First-principles data

formula & space group & theory & result \\
\hline
CuMoTiZr & F$\bar{4}$3m & r²SCAN & states at the Fermi level 0.74 per eV per atom \\
Sc4C2BiSb & P-6m2 & r²SCAN & interband ε2 (0.5 eV) 28; interband ε2 (0.75 eV) 46; interband ε2 (1 eV) 22; interband ε2 (1.25 eV) 27; interband ε2 (1.5 eV) 12; interband ε2 (2 eV) 14 \\
C$_{20}$H$_{22}$B$_{2}$N$_{2}$O$_{14}$ & P$\bar{1}$ & r2SCAN+rVV10 & volume 8.7 Å³ per atom \\
Pt$_{2}$YB$_{2}$C & I4/mmm & r²SCAN & resistivity times mean free path along worst axis 12.5 ×10⁻¹⁶ Ω m² \\